First-principles data

Compound  Space group  Theory  Lowest optical phonon at the zone centre (negative if imaginary) [cm⁻¹]
CSi13  R3, #146  GGA-PBEsol  156.1